DFT results

Ag4KF7 in No. 8 was studied in r2SCAN, where its electron mass (along b) equals 6.3 m_e and its electron mass (at 4° from [10−1]) equals 8.5 m_e.
Within r²SCAN+rVV10, Bi3AlTe6 in Cmc21 is found to have an electron mass (along a) of 0.12 m_e, an electron mass (along b) of 0.38 m_e and an electron mass (along c) of 1.7 m_e.
Within r2SCAN, Lu2Te4O11 in C2/c is found to have an electron mass (along b) of 2.0 m_e, an electron mass (at 2° from c) of 2.1 m_e and an electron mass (at 2° from the normal to the bc plane) of 3.8 m_e.
Within r²SCAN+U, Li4Fe2SiO7 in P-1 is found to have an electron mass (at 8° from a) of 3.0 m_e and an electron mass (at 16° from [111]) of 26 m_e.